Computed values

BaCuO2 (barium cuprate) (Cmcm), (1 1 1) slab, top layer a half-occupied layer of Cu, then O | r2SCAN meta-GGA | vertical relaxation of surface copper (negative towards the centre of the slab) -0.25 angstrom
beta-copper iodide (10-10) surface (P63mc), top layer CuI, then CuI | r²SCAN+rVV10 | vertical relaxation of surface copper (negative towards the centre of the slab) -0.86 angstrom | vertical relaxation of surface iodine (negative towards the centre of the slab) 0.14 angstrom
Ni4Co (10-11) surface (R-3m), top layer a half-occupied layer of Co, then Ni | r2SCAN meta-GGA | vertical relaxation of surface cobalt (negative towards the centre of the slab) -0.14 angstrom
Al3Ir (0001) surface (P63/mmc), top layer Al, then IrAl | r2SCAN meta-GGA | vertical relaxation of surface aluminum (negative towards the centre of the slab) -0.08 angstrom